{"formula": "monoclinic SiGe", "sg": "Pm, No. 6", "case": "-3% uniaxial strain along [001]", "xc": "MACE-MPA-0 (machine-learned potential)", "energy relative to the unstrained cell [meV/atom]": 7.336, "uniaxial stress, positive in tension [GPa]": -3.583}
{"formula": "CuPt-ordered Ga2AsSb", "sg": "R3m, No. 160", "case": "+2.4% biaxial strain in the (11-20) plane", "xc": "PET-OMat-S (machine-learned potential)", "energy relative to the unstrained cell [meV/atom]": 10.38, "mean in-plane stress, positive in tension [GPa]": 2.452}
{"formula": "CuPt-ordered In2PAs", "case": "+1% biaxial strain in the (0001) plane", "xc": "PET-OMat-S (machine-learned potential)", "energy relative to the unstrained cell [meV/atom]": 2.063, "mean in-plane stress, positive in tension [GPa]": 1.142}
{"formula": "trigonal AgPtRu2", "sg": "P3m1, No. 156", "case": "+3% biaxial strain in the (0001) plane", "xc": "DFT (PBEsol)", "remark": "doubtful", "energy relative to the unstrained cell [meV/atom]": 37.37}
{"formula": "orthorhombic K3SbS4", "case": "+2% biaxial strain in the (001) plane", "xc": "MACE-MPA-0 (machine-learned potential)", "energy relative to the unstrained cell [meV/atom]": 2.224, "mean in-plane stress, positive in tension [GPa]": 0.550}
{"formula": "Ti4CN3", "sg": "Cmmm", "case": "+2% biaxial strain in the (001) plane, other dimensions held", "xc": "CHGNet 0.3.0 (machine-learned potential)", "energy relative to the unstrained cell [meV/atom]": 14.02, "mean in-plane stress, positive in tension [GPa]": 10.50}
{"formula": "MnRh", "sg": "Pm-3m", "case": "-2% biaxial strain in the (001) plane", "xc": "MACE-MPA-0 (machine-learned potential)", "energy relative to the unstrained cell [meV/atom]": 7.332, "mean in-plane stress, positive in tension [GPa]": -3.962}
{"formula": "trigonal SnSi5C4Ge2", "sg": "P3m1, No. 156", "case": "+3% biaxial strain in the (10-10) plane", "xc": "DFT (PBE)", "remark": "doubtful", "energy relative to the unstrained cell [meV/atom]": 21.56}
{"formula": "TiCrC2", "sg": "R-3m", "case": "+3% uniaxial strain along [11-20]", "xc": "MACE-MPA-0 (machine-learned potential)", "energy relative to the unstrained cell [meV/atom]": 8.619, "uniaxial stress, positive in tension [GPa]": 10.24}
{"formula": "cubic PbInLi2", "sg": "Fm-3m, No. 225", "case": "+3% biaxial strain in the (001) plane, other dimensions held", "xc": "DFT (r2SCAN)", "energy relative to the unstrained cell [meV/atom]": 6.929, "mean in-plane stress, positive in tension [GPa]": 1.879}
{"formula": "monoclinic Ge3Sb2S3Te3", "sg": "Cm, No. 8", "case": "+0.75% biaxial strain in the (100) plane", "xc": "SevenNet-l3i5 (machine-learned potential)", "energy relative to the unstrained cell [meV/atom]": 0.510, "mean in-plane stress, positive in tension [GPa]": 0.377}
{"formula": "monoclinic AlScGaInO6", "sg": "Cm, No. 8", "case": "-1.5% biaxial strain in the (001) plane", "xc": "DFT (PBE)", "energy relative to the unstrained cell [meV/atom]": 5.363, "mean in-plane stress, positive in tension [GPa]": -4.455}